Simulation summary

crystal, space group, method, result
Ni2 Rh1 Zn4, "I4/mmm, #139", r2SCAN meta-GGA, nearest neighbours (Ni–Zn) 2.49 Å; nearest neighbours (Rh–Zn) 2.49 Å
Ru1 Sc1 Zr1, "C2/m, #12", r2SCAN meta-GGA, mean Bader basin volume (Sc) 13.1 Å³; mean Bader basin volume (Zr) 19.3 Å³; mean Bader basin volume (Ru) 28.0 Å³
Ba1 Cr1 N4 Th1, "P2₁/m, #11", HSE06 hybrid DFT, calculated band gap 2.69 eV
Ni1 Rh5 V2, "I4/mmm, #139", r2SCAN meta-GGA, width of hyperbolic range 0.00 eV; mean interband ε2 from 800 to 2500 nm 74
Cr1 F8 Sn2 Sr1, "Pmmm, #47", HSE06 hybrid DFT, sizes of the largest moments within atomic spheres (Cr) 3.24 μB
Co1 Cs2 I4, "Pnma, #62", r2SCAN+U+rVV10, field gradient Vzz (Co) -0.94 ×10²¹ V/m²; field gradient's asymmetry (Co) 0.85; quadrupole coupling size (Co) 9.55 MHz; highest NQR line (Co) 1.89 MHz
Ga1 Pd6 Ta1, "P4/mmm, #123", r2SCAN meta-GGA, wavelength (dip in reflectance) 580 nm; reflectance (dip in reflectance) 59 %
Co2 Ir1 Pd1, "P4/mmm, #123", r2SCAN meta-GGA, unscreened plasma energy of free electrons 6.38 eV; least unscreened plasma energy over polarisations 5.40 eV; lowest plasmon 23.52 eV; plasmonic quality −ε1/ε2 at 633 nm 0.51; sunlight absorbed by an opaque piece 29 %; daylight through a 10 nm film 16 %
Fe1 Na1 Nb1 Se3, "P2₁/m, #11", r2SCAN meta-GGA, gap slope with pressure -46.4 meV/GPa; calculated gap slope with log volume 1.79 eV; calculated least direct gap slope with log volume 1.71 eV; log moment slope with log volume 0.55; hydrostatic bulk modulus 38.5 GPa
La5 Pt2 Sn1, "I4/mcm, #140", r2SCAN meta-GGA, "electrons per atom (filled shells, La 5d) 2.1; band centre from the Fermi level (filled shells, La 5d) -1.92 eV; electrons per atom (filled shells, La 4f) 0.2; band centre from the Fermi level (filled shells, La 4f) -1.79 eV; electrons per atom (filled shells, Pt 5d) 8.8; band centre from the Fermi level (filled shells, Pt 5d) -3.59 eV"
Ca2ZnGa, Amm2, r2SCAN meta-GGA, quadrupole coupling size (Ga) 34.2 MHz; highest NQR line (Ga) 18.3 MHz
Bi1 La5 Te4, "I4/mmm, #139", r2SCAN+rVV10, nearest neighbours (La–Te) 3.23 Å; nearest neighbours (La–Bi) 3.25 Å
Li4PdHfO6, C2, r2SCAN meta-GGA, mean Bader charge (Li) 0.90 e; mean Bader charge (Pd) 1.39 e; mean Bader charge (Hf) 2.64 e; mean Bader charge (O) -1.27 e
lammerite (cupric arsenate), "P2₁/c, #14", r2SCAN meta-GGA, electron density of states mass 15 m_e; effective density of conduction states at 300 K 1.5e+21 per cm³; distance to the next conduction band of its spin 0.00 eV; hole mass 11 m_e; hole density of states mass 9.3 m_e; effective density of valence states at 300 K 7.1e+20 per cm³
Ca4 Ga1 Mg3, "P4/mmm, #123", r2SCAN meta-GGA, permittivity at 633 nm (ε1) -8.0; permittivity at 633 nm (ε2) 9.9
Sb1 Sc2 Y1, "Cmcm, #63", r2SCAN+rVV10, states at Fermi level with spin-orbit coupling 0.57 per eV per atom